Calculated properties

* molybdenum(IV) sulfide, free-standing 2D crystal, +1% in-plane biaxial strain: LAK calculated electronic band gap 1.33 eV
* MoFeGa (I4mm), +3.6% uniaxial strain along [001], other dimensions held: DFT (PBEsol) (remark: doubtful) density of states N(E) averaged over approximately EF ± 0.2 eV 0.796 states/eV per atom, average electron speed at the Fermi level 2.785 10⁵ m/s, total energy per atom referenced to zero strain 13.15 meV per atom, uniaxial stress (tension positive) 8.723 GPa